Calculated properties

ordered CuIn$_{0.5}$Ga$_{0.5}$O$_2$ in P$\bar{3}$m1 (+1% uniaxial strain along [0001]) was studied in PBEsol, where its average transverse strain equals -0.388 %.
PtNi$_3$Al$_4$ intermetallic in P4/mmm (-1.5% uniaxial strain along [110]) was studied in PBEsol, where its average transverse strain equals 0.563 %.
Mn2CuCoGe2 in P-6m2 (+1.6% uniaxial strain along [1-100]) was studied in PBE, where its average transverse strain equals -0.523 %.
Within PBEsol, the strontium zirconium ruthenium oxide Sr$_2$ZrRuO$_6$ in P4/mmm (-0.5% uniaxial strain along [001]) is found to have an average transverse strain of 0.118 %.
Within PBE, LaY2LuO6 in P3m1 (+3% uniaxial strain along [0001]) is found to have an average transverse strain of -0.725 %.
the mercury tin nitride HgSnN$_2$ in R3m (+1.2% uniaxial strain along [11-20]) was studied in PBEsol, where its average transverse strain equals -0.480 %.
Within PBEsol, copper gallium sulfide (CuGaS$_2$) in P4/mmm (+3% uniaxial strain along [001]) is found to have an average transverse strain of -0.690 %.
Within PBE, the hafnium molybdenum nitride HfMoN$_2$ in P$\bar{6}$ (+2% uniaxial strain along [0001]) is found to have an average transverse strain of -0.395 %.
Within PBEsol, Fe2S3 in R-3c (+1.5% uniaxial strain along [0001]) is found to have an average transverse strain of -0.378 %.
WMo2 in P-3m1 (-1.2% uniaxial strain along [0001]) was studied in PBEsol, where its average transverse strain equals 0.399 %.
the zirconium molybdenum chromium nitride Zr$_3$Mo$_4$CrN$_8$ in P3m1 (-1.6% uniaxial strain along [0001]) was studied in PBEsol (remark: doubtful), where its average transverse strain equals 0.507 %.
Pb$_2$CGe in P6$_3$mc (+3.6% uniaxial strain along [1-100]) was studied in PBE, where its average transverse strain equals -1.168 %.
kesterite Cu2ZnSnSe4 in I-4 (-1.5% uniaxial strain along [001]) was studied in PBE, where its average transverse strain equals 0.573 %.
CdH$_2$O$_2$ in P$\bar{3}$m1 (+4.5% uniaxial strain along [11-20]) was studied in r2SCAN+rVV10, where its average transverse strain equals -1.497 %.
the magnesium mercury telluride MgHg$_2$Te$_3$ in I$\bar{4}$m2 (-0.8% uniaxial strain along [110]) was studied in PBEsol, where its average transverse strain equals 0.332 %.
ordered W$_{0.25}$Mo$_{0.75}$S$_2$ in P$\bar{6}$m2 (-0.75% uniaxial strain along [11-20]) was studied in PBE+D3(BJ), where its average transverse strain equals 0.134 %.
Cd$_2$MgPAs in P3m1 (+3.6% uniaxial strain along [11-20]) was studied in PBEsol, where its average transverse strain equals -1.186 %.
Within PBEsol, beta-MnO2 in P42/mnm (+2.25% uniaxial strain along [110]) is found to have an average transverse strain of -0.343 %.
Within rev-vdW-DF2, Ge2SbGaTe5 in P3m1 (+1.2% uniaxial strain along [0001]) is found to have an average transverse strain of -0.321 %.
Sr$_2$NaSiI in P4mm (+2% uniaxial strain along [001]) was studied in PBEsol, where its average transverse strain equals -0.073 %.
Within r2SCAN, ordered Mg$_{0.2}$Zn$_{0.8}$O in I$\bar{4}$m2 (-1.5% uniaxial strain along [001]) is found to have an average transverse strain of 0.647 %.
CuAu-type In$_{0.5}$Ga$_{0.5}$P (+1.5% uniaxial strain along [110]) was studied in PBEsol, where its average transverse strain equals -0.490 %.
Within PBEsol, chalcopyrite CuGaSe2 in I-42d (+0.5% uniaxial strain along [110]) is found to have an average transverse strain of -0.150 %.
Sn$_7$Ge$_3$Si$_2$ in P3m1 (-0.8% uniaxial strain along [1-100]) was studied in PBE, where its average transverse strain equals 0.376 %.
Within PBE, NiPd intermetallic in P$\bar{3}$m1 (-0.75% uniaxial strain along [1-100]) is found to have an average transverse strain of 0.271 %.
the vanadium tin sulfide VSn$_2$S$_6$ in P$\bar{3}$m1 (-3% uniaxial strain along [11-20]) was studied in PBE+D3(BJ), where its average transverse strain equals 0.859 %.
w-boron nitride in P6$_3$mc (-2% uniaxial strain along [11-20]) was studied in PBEsol, where its average transverse strain equals 0.194 %.
Within PBEsol, vanadium dioxide (VO$_2$) in I4/mmm (+3% uniaxial strain along [001]) is found to have an average transverse strain of -1.540 %.
MgLaTl in P-62m (-1.6% uniaxial strain along [11-20]) was studied in PBEsol, where its average transverse strain equals 0.432 %.
Within r2SCAN, TeSe$_3$ in P4/mmm (+0.8% uniaxial strain along [001]) is found to have an average transverse strain of -0.238 %.
the sodium zinc phosphide NaZnP in P4/nmm (+1.5% uniaxial strain along [001]) was studied in PBEsol, where its average transverse strain equals -0.264 %.
the manganese iron zinc carbide Mn$_2$FeZnC in P4/mmm (+1.6% uniaxial strain along [001]) was studied in PBE, where its average transverse strain equals -0.478 %.